Computed values

We ran GGA-PBE on a neutral Cl vacancy (1-fold site) in KSn2Cl5 (space group Fmmm) (32-atom cell) and found that its mean outward shift of the defect site's first shell of neighbours is -0.514 Å and its largest shift of a host atom is 0.689 Å. We ran GGA-PBE on a neutral missing Hf atom (site 1 of 3) in Hf3Ti2NbN6 (space group Pm) (supercell of 24 atoms) and found that its mean outward shift of the defect site's first shell of neighbours is 0.079 Å and its largest shift of a host atom is 0.134 Å.